Simulation summary

* α-quartz SiO2 (P3221), Al on Si's site next to Ga on Si's site, charge -1, spin 1/2, about C1 symmetry, nucleus: Ga with 4 O at 1.78 to 1.90 Å, part of the defect, 1.9 Å from the atom with the most spin: HSE06 quadrupole coupling eQVzz/h of ⁶⁹Ga 32.9 MHz, field-gradient asymmetry η 0.11, net spin on the atom (in its Voronoi cell) -0.005 electrons, net s spin on the atom (in its PAW sphere) -0.005 electrons, net p spin on the atom (in its PAW sphere) -0.010 electrons, net d spin on the atom (in its PAW sphere) 0.005 electrons
* β-Ga<sub>2</sub>O<sub>3</sub>, Zn<sub>Ga</sub>-v<sub>O</sub> associate, charge 0, spin 1/2, on the O site with 3 Ga at a mean 1.91 Å and the Ga site with 6 O at a mean 2.00 Å, about C1 symmetry, nucleus: Ga with 5 O at 1.91 to 1.98 Å, 3.51 Å from the atom with the most spin: DD-PBE0 on HSE06 geometries (remark: this charge is never the stable one) quadrupole coupling eQVzz/h of ⁶⁹Ga 31.5 MHz, net spin on the atom (in its Voronoi cell) 0.065 electrons